Simulation summary

When double perovskite Ba2LuBiO6 is calculated with GGA-PBEsol, the formation energy per atom is -2.5 eV/atom.

When B2PAs [R3m] (-2.4% biaxial strain in the (10-10) plane) is calculated with MACE-MPA-0 (machine-learned potential), the atomic volume is 12 Å^3/atom.

We ran PET-MAD-S 1.6 (machine-learned potential) on the Zr-Tl compound ZrTl6 [Fm-3m, no. 225] and found that its incompressibility is 47 GPa.

We ran TASK on C14H8Se2 [P2_1/c, no. 14] (+2% isotropic strain within the (100) plane) and found that its CBM effective mass is 2.57 m_0.

When AuAgCl6 [P312] (at 1.5 GPa) is calculated with GGA-PBEsol, the atomic volume is 22 Å^3/atom.

When PbSi6CGe6 [Cm, no. 8] is calculated with GGA-PBEsol, the atomic volume is 20 Å^3/atom.

When ZrAl3-type Pd3In (biaxially strained by +1% in the (001) plane, cell otherwise fixed) is calculated with PET-OMat-S (machine-learned potential), the strain energy is 2.926 meV atom⁻¹ and the mean biaxial stress (tension positive) is 2.773 GPa.

We ran r²SCAN on Co5Ni3Ag2 [Amm2] and found that its density of states within about 0.2 eV of the Fermi energy is 0.936 states/eV per atom, its spin polarization near EF is -71.67 % and its maximum site-projected spin moment is 1.963 Bohr magnetons.